Computed values

gas-phase reaction Ir(acac)(chd) + H2 → IrH(chd) + Hacac, acac: acetylacetonato, chd: 1,3-cyclohexadiene; transition-state theory on PBE0-D3(BJ)//ωB97M-V (remark: not checked against measurements; the saddle lies below the separated products; oxidative addition wasn't searched); log10 k_eff (s⁻¹) per molecule at 100 Pa co-reactant pressure and 200 °C: -7.0; log10 k_eff (s⁻¹) per molecule at 100 Pa co-reactant pressure and 300 °C: -5.1; log10 k_eff (s⁻¹) per molecule at 100 Pa co-reactant pressure and 400 °C: -3.8
gas-phase reaction CoCp(chd) + H2 → CoH(chd) + CpH, chd: 1,3-cyclohexadiene; transition-state theory on ωB97M-V//PBE0-D3(BJ) (remark: not checked against measurements; the products need a change of spin; oxidative addition wasn't searched); log10 k_eff (s⁻¹) per molecule at 100 Pa co-reactant pressure and 200 °C: -19.3; log10 k_eff (s⁻¹) per molecule at 100 Pa co-reactant pressure and 300 °C: -15.3; log10 k_eff (s⁻¹) per molecule at 100 Pa co-reactant pressure and 400 °C: -12.5
gas-phase reaction Te(iPr)2 + H2O → Te(iPr)(OH) + C3H8; transition-state theory on ωB97M(2)//PBE0-D3(BJ) (remark: not checked against measurements; the barrier from the reactants' complex may be much higher); log10 k_eff (s⁻¹) per molecule at 100 Pa co-reactant pressure and 200 °C: -25.1; log10 k_eff (s⁻¹) per molecule at 100 Pa co-reactant pressure and 300 °C: -20.2; log10 k_eff (s⁻¹) per molecule at 100 Pa co-reactant pressure and 400 °C: -16.8
the gas-phase reaction Mo(EtCp)(CO)2(NO) + H2 → MoH(CO)2(NO) + EtCpH; transition-state theory on ωB97M(2)//PBE0-D3(BJ) (remark: not checked against measurements; the saddle lies below the separated products; oxidative addition wasn't searched); log10 k_eff (s⁻¹) per molecule at 100 Pa co-reactant pressure and 200 °C: -26.1; log10 k_eff (s⁻¹) per molecule at 100 Pa co-reactant pressure and 300 °C: -19.7; log10 k_eff (s⁻¹) per molecule at 100 Pa co-reactant pressure and 400 °C: -15.7
gas-phase reaction WOF4 + H2 → W(O)HF3 + HF; transition-state theory on CCSD(T)//PBE0-D3(BJ) (remark: not checked against measurements); log10 k_eff (s⁻¹) per molecule at 100 Pa co-reactant pressure and 200 °C: -14.0; log10 k_eff (s⁻¹) per molecule at 100 Pa co-reactant pressure and 300 °C: -10.8; log10 k_eff (s⁻¹) per molecule at 100 Pa co-reactant pressure and 400 °C: -8.6
gas-phase reaction Bi(NEtMe)3 + NH3 → Bi(NH2)(NEtMe)2 + HNEtMe; transition-state theory on ωB97M-V//PBE0-D3(BJ) (remark: not checked against measurements; the barrier from the reactants' complex may be much higher); log10 k_eff (s⁻¹) per molecule at 100 Pa co-reactant pressure and 200 °C: -4.7; log10 k_eff (s⁻¹) per molecule at 100 Pa co-reactant pressure and 300 °C: -3.5; log10 k_eff (s⁻¹) per molecule at 100 Pa co-reactant pressure and 400 °C: -2.6
gas-phase reaction TaMe5 + NH3 → TaMe4(NH2) + CH4; transition-state theory on CCSD(T)//PBE0-D3(BJ) (remark: not checked against measurements; the barrier from the reactants' complex may be much higher); log10 k_eff (s⁻¹) per molecule at 100 Pa co-reactant pressure and 200 °C: -2.0; log10 k_eff (s⁻¹) per molecule at 100 Pa co-reactant pressure and 300 °C: -1.2; log10 k_eff (s⁻¹) per molecule at 100 Pa co-reactant pressure and 400 °C: -0.7
gas-phase reaction TaF5 + SiH4 → TaHF4 + SiH3F; transition-state theory on ωB97M(2)//PBE0-D3(BJ) (remark: not checked against measurements); log10 k_eff (s⁻¹) per molecule at 100 Pa co-reactant pressure and 200 °C: -4.8; log10 k_eff (s⁻¹) per molecule at 100 Pa co-reactant pressure and 300 °C: -3.4; log10 k_eff (s⁻¹) per molecule at 100 Pa co-reactant pressure and 400 °C: -2.4
the gas-phase reaction ZnCl2 + HF → ZnFCl + HCl; transition-state theory on ωB97M(2)//PBE0-D3(BJ) (remark: not checked against measurements; the saddle lies below the separated products; the barrier from the reactants' complex may be much higher); log10 k_eff (s⁻¹) per molecule at 100 Pa co-reactant pressure and 200 °C: 0.0; log10 k_eff (s⁻¹) per molecule at 100 Pa co-reactant pressure and 300 °C: 0.7; log10 k_eff (s⁻¹) per molecule at 100 Pa co-reactant pressure and 400 °C: 1.2
gas-phase reaction HfCp2Me2 + NH3 → HfCpMe2(NH2) + CpH; transition-state theory on ωB97M-V//PBE0-D3(BJ) (remark: not checked against measurements; the barrier from the reactants' complex may be much higher); log10 k_eff (s⁻¹) per molecule at 100 Pa co-reactant pressure and 200 °C: -13.3; log10 k_eff (s⁻¹) per molecule at 100 Pa co-reactant pressure and 300 °C: -10.5; log10 k_eff (s⁻¹) per molecule at 100 Pa co-reactant pressure and 400 °C: -8.5
gas-phase reaction Si(nPr)(OMe)3 + H2O → Si(OH)(OMe)3 + C3H8; transition-state theory on ωB97M(2)//PBE0-D3(BJ) (remark: not checked against measurements; the barrier from the reactants' complex may be much higher); log10 k_eff (s⁻¹) per molecule at 100 Pa co-reactant pressure and 200 °C: -18.2; log10 k_eff (s⁻¹) per molecule at 100 Pa co-reactant pressure and 300 °C: -14.8; log10 k_eff (s⁻¹) per molecule at 100 Pa co-reactant pressure and 400 °C: -12.4
gas-phase reaction InCp3 + H2O → InCp2(OH) + CpH; transition-state theory on PBE0-D3(BJ) (remark: not checked against measurements; the saddle lies below the separated products; the barrier from the reactants' complex may be much higher); log10 k_eff (s⁻¹) per molecule at 100 Pa co-reactant pressure and 200 °C: -0.8; log10 k_eff (s⁻¹) per molecule at 100 Pa co-reactant pressure and 300 °C: -0.4; log10 k_eff (s⁻¹) per molecule at 100 Pa co-reactant pressure and 400 °C: -0.2
gas-phase reaction Ge(NEtMe)4 + NH3 → Ge(NH2)(NEtMe)3 + HNEtMe; transition-state theory on PBE0-D3(BJ) (remark: not checked against measurements; the barrier from the reactants' complex may be much higher); log10 k_eff (s⁻¹) per molecule at 100 Pa co-reactant pressure and 200 °C: -11.6; log10 k_eff (s⁻¹) per molecule at 100 Pa co-reactant pressure and 300 °C: -9.1; log10 k_eff (s⁻¹) per molecule at 100 Pa co-reactant pressure and 400 °C: -7.4
gas-phase reaction SiCl4 + HF → SiFCl3 + HCl; transition-state theory on PBE0-D3(BJ) (remark: not checked against measurements; the barrier from the reactants' complex may be much higher); log10 k_eff (s⁻¹) per molecule at 100 Pa co-reactant pressure and 200 °C: -9.5; log10 k_eff (s⁻¹) per molecule at 100 Pa co-reactant pressure and 300 °C: -7.2; log10 k_eff (s⁻¹) per molecule at 100 Pa co-reactant pressure and 400 °C: -5.6
gas-phase reaction Y(EtCp)3 + H2O → Y(EtCp)2(OH) + EtCpH; transition-state theory on ωB97M-V//PBE0-D3(BJ) (remark: not checked against measurements; the saddle lies below the separated products; the barrier from the reactants' complex may be much higher); log10 k_eff (s⁻¹) per molecule at 100 Pa co-reactant pressure and 200 °C: 0.8; log10 k_eff (s⁻¹) per molecule at 100 Pa co-reactant pressure and 300 °C: 1.0; log10 k_eff (s⁻¹) per molecule at 100 Pa co-reactant pressure and 400 °C: 1.1
the gas-phase reaction HfI4 + NH3 → HfI3(NH2) + HI; transition-state theory on r2SCAN-D4//PBE0-D3(BJ) (remark: not checked against measurements; the saddle lies below the separated products; the barrier from the reactants' complex may be much higher); log10 k_eff (s⁻¹) per molecule at 100 Pa co-reactant pressure and 200 °C: -2.7; log10 k_eff (s⁻¹) per molecule at 100 Pa co-reactant pressure and 300 °C: -1.6; log10 k_eff (s⁻¹) per molecule at 100 Pa co-reactant pressure and 400 °C: -0.8
gas-phase reaction RhCp(chd) + NH3 → Rh(NH2)(chd) + CpH, chd: 1,3-cyclohexadiene; transition-state theory on ωB97M(2)//ωB97M-V (remark: not checked against measurements; the saddle lies below the separated products; the barrier from the reactants' complex may be much higher); log10 k_eff (s⁻¹) per molecule at 100 Pa co-reactant pressure and 200 °C: -17.5; log10 k_eff (s⁻¹) per molecule at 100 Pa co-reactant pressure and 300 °C: -14.0; log10 k_eff (s⁻¹) per molecule at 100 Pa co-reactant pressure and 400 °C: -11.6
gas-phase reaction La(iPr-amd)3 + H2O → La(OH)(iPr-amd)2 + HiPr-amd, iPr-amd: N,N'-diisopropylacetamidinato; transition-state theory on r2SCAN-D4//PBE0-D3(BJ) (remark: not checked against measurements; the saddle lies below the separated products; the reactants first form a complex; the barrier from the reactants' complex may be much higher); log10 k_eff (s⁻¹) per molecule at 100 Pa co-reactant pressure and 400 °C: 6.9
gas-phase reaction RhCl3 + SiH4 → RhHCl2 + SiH3Cl; transition-state theory on PBE0-D3(BJ) (remark: not checked against measurements; a ground state's spin is unsure; the reactants first form a complex; the products need a change of spin; a lower saddle may have been missed; oxidative addition wasn't searched; at the collision or kT/h limit); log10 k_eff (s⁻¹) per molecule at 100 Pa co-reactant pressure and 300 °C: 6.8; log10 k_eff (s⁻¹) per molecule at 100 Pa co-reactant pressure and 400 °C: 6.8
gas-phase reaction Zn(NEtMe)2 + NH3 → Zn(NH2)(NEtMe) + HNEtMe; transition-state theory on CCSD(T)//PBE0-D3(BJ) (remark: not checked against measurements; the saddle lies below the separated products; the barrier from the reactants' complex may be much higher); log10 k_eff (s⁻¹) per molecule at 100 Pa co-reactant pressure and 200 °C: 1.9; log10 k_eff (s⁻¹) per molecule at 100 Pa co-reactant pressure and 300 °C: 2.0; log10 k_eff (s⁻¹) per molecule at 100 Pa co-reactant pressure and 400 °C: 2.0
gas-phase reaction MoBr5 + SiH4 → MoHBr4 + SiH3Br; transition-state theory on r2SCAN-D4//PBE0-D3(BJ) (remark: not checked against measurements); log10 k_eff (s⁻¹) per molecule at 100 Pa co-reactant pressure and 200 °C: -3.8; log10 k_eff (s⁻¹) per molecule at 100 Pa co-reactant pressure and 300 °C: -2.7; log10 k_eff (s⁻¹) per molecule at 100 Pa co-reactant pressure and 400 °C: -2.0
the gas-phase reaction WCl5 + H2 → WHCl4 + HCl; transition-state theory on CCSD(T)//PBE0-D3(BJ) (remark: not checked against measurements; spin-orbit coupling is treated only roughly); log10 k_eff (s⁻¹) per molecule at 100 Pa co-reactant pressure and 200 °C: -8.2; log10 k_eff (s⁻¹) per molecule at 100 Pa co-reactant pressure and 300 °C: -6.1; log10 k_eff (s⁻¹) per molecule at 100 Pa co-reactant pressure and 400 °C: -4.6
gas-phase reaction BiPh3 + HF → BiPh2F + C6H6; transition-state theory on ωB97M-V//PBE0-D3(BJ) (remark: not checked against measurements; the barrier from the reactants' complex may be much higher); log10 k_eff (s⁻¹) per molecule at 100 Pa co-reactant pressure and 200 °C: -5.3; log10 k_eff (s⁻¹) per molecule at 100 Pa co-reactant pressure and 300 °C: -3.9; log10 k_eff (s⁻¹) per molecule at 100 Pa co-reactant pressure and 400 °C: -3.0
gas-phase reaction Hf(MeCp)2Me(OMe) + H2O → Hf(MeCp)2(OH)(OMe) + CH4; transition-state theory on PBE0-D3(BJ) (remark: not checked against measurements; the barrier from the reactants' complex may be much higher); log10 k_eff (s⁻¹) per molecule at 100 Pa co-reactant pressure and 200 °C: -4.3; log10 k_eff (s⁻¹) per molecule at 100 Pa co-reactant pressure and 300 °C: -3.2; log10 k_eff (s⁻¹) per molecule at 100 Pa co-reactant pressure and 400 °C: -2.4